Within DFT-r2SCAN, the symmetric (101)[010] tilt GB in CuAl<sub>2</sub> (θ phase) decorated with F interstitials (4.34 solute atoms per nm²) (remark: a lower structure of the clean boundary exists; the solute changed the boundary's structure) is found to have a shortest F-Al distance of 1.80 Å and an expansion normal to the boundary, relative to the clean one of 0.44 Å.
Within HSE06 ΔSCF on r2SCAN geometries, an O atom (neighbours Ga at 1.86 Å (which has 4 O), Zn at 2.04 Å (4 O), Zn at 2.12 Å (4 O), In at 2.34 Å (6 O)) in InGaZnO<sub>4</sub> (amorphous, low density, 4.75 g/cm³) (defect-free, quenched sample 8) (remark: not checked against measurements; a learned potential made the glass) is found to have a core-level O 1s binding-energy shift (relative to its element's mean in the defect-free film) of -0.22 eV.
Within ωB97X-D3(BJ), gaseous InMe (name: methylindium) is found to have a In-C distance of 2.220 Å.
the interface between two C2/m CuAl(010) slabs with an interlayer of 7.4 Cl atoms per nm² (listed from the bottom up, close-packed rows parallel) was studied in DFT-r2SCAN (remark: an idealized interface; a lower structure may exist), where its shortest Cl-Al distance equals 2.16 Å and its shortest Cl-Cu distance equals 3.37 Å.
SiOCH(CH<sub>2</sub>N(CH<sub>3</sub>)<sub>2</sub>)(CH<sub>3</sub>)* + H* formation from SiHOCH(CH<sub>2</sub>N(CH<sub>3</sub>)<sub>2</sub>)(CH<sub>3</sub>)* on (111)-oriented, Ni/Si-terminated NiSi was studied in harmonic transition-state theory on RPBE//rev-vdW-DF2 (remark: the saddle has no imaginary mode on a rigid slab), where its log10 of the backward rate constant in s⁻¹ (300 °C, per site at unit coverages) equals 1.6.
Within ωB97M-V//ωB97X-D3(BJ), gaseous ZnEtI (name: ethyliodozinc) is found to have a vertical ionization energy of 9.44 eV.
Within DFT-r2SCAN, substitutional magnesium in cubic diamond (carbon) (in its lowest form at each charge) is found to have a transition level above valence band (-1/-2) of 2.51 eV, a pressure coefficient of the transition level's height above the valence band (-1/-2) of 2 meV/GPa and a pressure coefficient of the transition level's depth below the conduction band (-1/-2) of 3 meV/GPa.
the gas-phase reaction [ZnH(vinyl)]2 → 2 ZnH(vinyl) was studied in ωB97M(2)//PBE0-D3(BJ) (remark: not checked against measurements), where its dissociation enthalpy at 298 K equals 39.9 kJ/mol.
the reaction Ru(CH3C(O)CHC(CH2)O)(acac)* → Ru(acac)* + CH3C(O)CHC(CH2)O* on Ru(10-15) (acac: acetylacetonate) was studied in rev-vdW-DF2, where its Ru-O distance in the transition state (breaking bond) equals 2.36 Å, its magnitude of the transition state's imaginary frequency (rigid slab) equals 104 cm-1, its net Bader charge on the adsorbate in the transition state equals -1.45 e and its zero-point correction to the forward barrier equals -0.08 eV.
Within rev-vdW-DF2, the reaction CH3C(O)2CHC(CH2)O* + O* → CH3C(O)2CC(CH2)O* + OH* on Rh(211) (remark: this method missed its lab check) is found to have an activation barrier from the separately adsorbed reactants of 1.64 eV.
a two-atom system of uncharged H and Kr in free space (lowest electronic state found, spin-unrestricted) was studied in scalar-relativistic r2SCAN, where its expectation value of S² (0.6 Å apart) equals 0.75, its expectation value of S² (0.7 Å apart) equals 0.75, its expectation value of S² (0.8 Å apart) equals 0.75, its expectation value of S² (0.9 Å apart) equals 0.75, its expectation value of S² (1 Å apart) equals 0.75 and its expectation value of S² (1.1 Å apart) equals 0.75.
Within PBEsol ΔSCF on r2SCAN+rVV10 geometries, a Cl atom (bonded to Hf; one of 2 alike) of intact adsorbed HfCl4 on O(2×1)/Mo(110) with threefold-hollow adsorption at θ_O = 0.5 (coverage 0.89 per nm²) (remark: not checked against measurements; at best metastable, as a reacted form is lower) is found to have a core-level Cl 2p3/2 binding-energy shift (relative to Cl bonded to Hf in gaseous HfCl4, after adding the adsorbate-free surface's work function) of -2.38 eV.
Within rev-vdW-DF2, surface-bound CH<sub>3</sub>O on silicon-terminated NbSi<sub>2</sub>(10-12) is found to have a shortest bond from adsorbate O to surface Si of 1.73 Å, a shortest bond from adsorbate O to surface Nb of 2.24 Å, a C-H bond length within the adsorbate of 1.10 Å and a C-O bond length within the adsorbate of 1.44 Å.
Within B2GP-PLYP-D3(BJ)//ωB97X-D3(BJ), the dissociative (e,2e) reaction of gas-phase MoO<sub>2</sub>Cl<sub>2</sub>(OH<sub>2</sub>) leading to neutral MoOCl<sub>2</sub>(OH<sub>2</sub>) and the O⁺ ion (remark: not checked against measurements) is found to have a thermochemical threshold energy at 0 K of 19.67 eV.
Within PBE0-D3(BJ) on r2SCAN+rVV10 geometries, the reaction Si-N + H2 → Si-H + H-N of one molecule with one Si-N bond in Si<sub>2</sub>N<sub>2</sub>O in the amorphous state (lowest found in a search over such bonds) (remark: barely checked against measurements; a learned potential made the glass; probably about 0.2 eV too low, to judge by coupled cluster on molecules) is found to have a transition-state energy (relative to the free gas and the empty glass) of 0.97 eV.
Within transition-state theory on r2SCAN+rVV10, dichlorobis(cyclopentadienyl)hafnium adsorbed on a full inhibitor layer of bis(dimethylamino)dimethylsilane (bound by SiMe2(NMe2)2 → SiC4H12N* + C2H6N*; 1.3 per nm²), less one molecule per cell, on W (110), bare (1.48 nm² cell) (remark: not checked against measurements; with estimated vibrations) is found to have a Arrhenius activation energy of molecular desorption (250 °C) of 2.06 eV, a log10 of the prefactor of molecular desorption in s⁻¹ (250 °C) of 18.8, a log10 of the rate constant of molecular desorption in s⁻¹ (150 °C) of -5.9, a log10 of the rate constant of molecular desorption in s⁻¹ (250 °C) of -1.1 and a log10 of the rate constant of molecular desorption in s⁻¹ (350 °C) of 2.0.
Within HSE06 ΔSCF, a Si atom (bonded to 1 H at 1.51 Å and 4 N at 1.78 to 1.89 Å; bonded to the added H; 5.3 Å into the amorphous Si3N4 from the interface at the N face (000-1) of Al0.25Ga0.75N) at interstitial H (charge -1; 4.9 Å into the amorphous Si3N4 from the interface at the metal face (0001) of Al0.25Ga0.75N) in a stack of Si<sub>3</sub>N<sub>4</sub>/Al<sub>0.25</sub>Ga<sub>0.75</sub>N (polar faces) (remark: atoms' shifts narrowly missed their lab check; one small model of the interface; the frozen core made Si's shifts 12% too large in test molecules) is found to have a core-level Si 2p binding-energy shift (relative to the mean line inside the amorphous Si3N4 without the defect) of -1.17 eV.
Within PBEsol + Landauer transport, the BCC Mo(110)/FCC Cu(111) contact with 7.8 × 10¹⁴ atoms/cm² of interfacial nitrogen (listed from the bottom up, matched at 11:14 surface cells, strained by up to 1.7%, each crystal's close-packed rows turned from the last one's by 4°) (remark: the same calculation in r2SCAN missed its lab check on sharp joins of pure metals; an idealized interface) is found to have a specific resistance of 1.04 fΩ m², a mean electron reflection probability (incident from the lower Mo) of 56.3 %, a mean electron reflection probability (incident from the upper Cu) of 53.0 % and a Landauer conductance per area of 0.5231 ×10¹⁵ S/m².
Within ωB97X-D3(BJ), gaseous SiMe⁺ (singlet, cation of: methylsilicon) is found to have a zero-point energy of 0.921 eV, a lowest harmonic wavenumber of 466 cm-1 and a highest harmonic wavenumber of 3084 cm-1.
Within r2SCAN+rVV10, the reaction Si-H + HF → Si-F + H2 of one molecule with one Si-H bond in a-Si:H (10% H, H<sub>12</sub>Si<sub>108</sub> cell) (at one 1.5 Å bond picked as typical, with the attacked Si bonded to H at 1.50, Si at 2.30, Si at 2.30 and Si at 2.36 Å, and the leaving H to 1 Si) (remark: a learned potential made the glass; some cells of the glass have a lower form) is found to have a zero-point correction to the energy of the molecule beside the bond before it reacts (relative to the free gas and the empty glass) of 0.03 eV, a zero-point correction to the transition-state energy (relative to the free gas and the empty glass) of -0.04 eV and a zero-point correction to the reaction energy (from the free gas and the empty glass, with the by-product removed to the gas) of -0.12 eV.
Within r2SCAN+rVV10, Ge:ZrO<sub>2</sub> (monoclinic P21/c, 12.5% cation substitution, adjacent cation planes ⊥ polar-phase a axis filled in sequence) (stress-free, Zr28Ge4O64 cell) is found to have a mean Born effective charge of Ge of 4.42 e, a mean Born effective charge of Zr of 5.29 e and a mean Born effective charge of O of -2.59 e.
pyridine adsorbed on amorphous SiO2 with 4.1 Si-CH3 per nm² (coverage 0.69 per nm², intact) was studied in r2SCAN+rVV10 (remark: one small patch, and a learned potential made the glass), where its deformation energy of the surface equals 0.04 eV, its deformation energy of the adsorbate equals 0.00 eV, its interaction energy of the deformed adsorbate and surface equals -0.66 eV and its nonlocal dispersion term of the adsorption energy equals -0.48 eV.
Within HSE06 on r2SCAN geometries, slip by 1/2[1-10] on the (111) plane in zinc selenide (ZnSe) (space group #216) (in the shuffle set, under 2% compressive biaxial strain in the plane) (remark: not checked against measurements) is found to have a unstable stacking fault energy (also relaxed sideways) of 709 mJ/m².
A Zr atom (bonded to 4 Cl, and to F and O of the surface) of intact adsorbed ZrCl4 on amorphous Al2O3 with 7.2 F per nm² (coverage 0.90 per nm²) was studied in r2SCAN+rVV10 (remark: one small patch, and a learned potential made the glass; the surface is metastable, as it has a lower form; a bond of the surface opens), where its shortest bond length Zr-Cl equals 2.31 Å, its longest bond length Zr-Cl equals 2.57 Å, its bond length Zr-F (to the surface) equals 2.14 Å, its bond length Zr-O (to the surface) equals 2.50 Å and its height above the adsorbate-free surface's top heavy atom equals 0.7 Å.
Within HISS, a Si dangling bond (backed by three O) near the interface of SiO2 on Si(001) (3.1 Å into the amorphous SiO2 from interface 1, total charge +1, reaction: Si-H + H on an anion → bare Si + H2) (remark: one path at one site in one model; the H2 is bound to the site; the same calculation in HSE06 missed its lab check) is found to have an energy of the initial state relative to the neutral dangling bond alone, H2 in the gas and a hole at the valence edge of Si of -1.57 eV, an energy of the transition state relative to the neutral dangling bond alone, H2 in the gas and a hole at the valence edge of Si of -0.32 eV and an energy of the final state relative to the neutral dangling bond alone, H2 in the gas and a hole at the valence edge of Si of -0.61 eV.
the gas-phase ligand exchange TaF5 + SiH2Cl2 → TaHF4 + SiHCl2F was studied in ωB97X-D3(BJ), where its reaction entropy at 298 K and 1 bar equals 14.6 J/(mol K) and its zero-point contribution to the reaction enthalpy equals 0.2 kJ/mol.
Within rev-vdW-DF2//r2SCAN+rVV10, the etch step HF(g) → F (on 3 Pd) + H (on 3 Pd) (HF breaking its H-F bond) on uncovered Pd(111) surface (1.05 nm² cell) (remark: not checked against measurements; its electronic state is in doubt) is found to have an activation barrier (from the adsorbed state) of 0.83 eV, a transition-state energy (relative to the separated reactants) of 0.66 eV, a reverse barrier of 0.64 eV and an overall barrier (largest rise from any state to a later one) of 0.83 eV.
Within r2SCAN+rVV10, a vacuum-separated HfO<sub>2</sub> (111) slab containing 3 cation layers and constructed from the monoclinic structure (space group P21/c) (in-plane lattice relaxed, with areas as cut, bare) (remark: not checked against measurements; the k-mesh can miss a band edge) is found to have an electron affinity (from the bulk band edge, mean of both faces) of 2.81 eV.
polar HfO<sub>2</sub> (Pca2_1, No. 29) with 12.5% overall cation-site Y occupancy built up by successively filling adjacent cation layers parallel to the bc plane and 3.12% of the O positions left empty to compensate (stress-free, Hf28Y4O62 cell, single domain, axis 1 the long one and 3 along the polarization as counted from fluorite) was studied in DFT-r2SCAN (remark: not checked against measurements), where its piezoelectric constant e33 equals -1.01 C/m², its piezoelectric constant e31 equals -0.81 C/m², its piezoelectric constant e32 equals -1.23 C/m², its piezoelectric constant e15 equals -0.07 C/m² and its piezoelectric constant e24 equals 0.74 C/m².
A tin atom occupying an arsenic lattice site in In<sub>3</sub>AlAs<sub>4</sub> (space group #215) (an ordered alloy) was studied in DD-RSH-CAM (remark: this method missed its lab check), where its highest stable charge equals 1 e and its lowest stable charge equals -1 e.
A germanium atom occupying a nitrogen lattice site in gallium nitride (GaN) (net spin 1 μB at charge 0 and 0 μB at charge -1) was studied in DFT-r2SCAN (remark: from an extrapolated curve; such barriers missed their lab check, and real ones can be far lower), where its classical capture barrier from the configuration-coordinate curves (hole capture at charge -1) equals 0.50 eV.
Within DFT-HSE06, diffusion of the pair of substitutional Ge and a vacancy on Si sites along the Σ7 (321)[-111] symmetric tilt grain boundary in diamond-cubic Si (charge 0) (remark: not checked against measurements) is found to have a segregation energy from the same defect in bulk Si (negative if bound) of -3.24 eV.